DFT results

reaction (CH3)2NNH2* → N(CH3)2* + NH2* on Rh(111) precovered with 1.9 (Cp) per nm², in-plane cell area 1.57 nm²
functional: rev-vdW-DF2
remark: this method missed its lab check on clean surfaces' barriers; the clean surface's cell may differ in width
ΔETS relative to the clean surface (gas-phase reference for both): 0.37 eV

the reaction Mo((CH3)3CN)2(N(CH3)2)2* → Mo((CH3)3CN)2(CH3NCH2)(N(CH3)2)* + H* on Mo(110) precovered with 14.3 Si per nm², 1.75 nm² cell
functional: r2SCAN+rVV10//rev-vdW-DF2
remark: the same calculation in rev-vdW-DF2 missed its lab check on clean surfaces' barriers; the clean surface's cell may differ in width
ΔETS relative to the clean surface (gas-phase reference for both): 4.12 eV

HCOOH* → CHOH* + O*, Ru(10-15), 1.2 chd nm⁻² precoverage, 1.69 nm² cell, chd: 1,3-cyclohexadiene
functional: rev-vdW-DF2
remark: this method missed its lab check on clean surfaces' barriers; the clean surface was searched harder than the layer; the clean surface's cell may differ in width
ΔETS relative to the clean surface (gas-phase reference for both): 0.08 eV

reaction Ir(EtCp)(chd)* → Ir(EtCp)* + chd* on Ir(111) precovered with 5.6 CO per nm², 1.61 nm² cell, chd: 1,3-cyclohexadiene
functional: r2SCAN+rVV10//rev-vdW-DF2
remark: the same calculation in rev-vdW-DF2 missed its lab check on clean surfaces' barriers; the barrier may be too high, as the path starts above the reactants' lowest state; the clean surface's value is doubtful; DFT didn't follow the whole path
ΔETS relative to the clean surface (gas-phase reference for both): 0.89 eV

surface reaction SiHCl3(ad) → SiHCl2(ad) + Cl(ad) on the Si termination of tetragonal WSi2(112) in the presence of preadsorbed Si (14.5 atoms per nm²), in-plane cell area 1.24 nm²
functional: rev-vdW-DF2
remark: this method missed its lab check on clean surfaces' barriers; the search may have missed a lower arrangement of the layer; the saddle is mainly another motion than the bond's breaking; it binds differently on the clean surface
ΔETS relative to the clean surface (gas-phase reference for both): -0.17 eV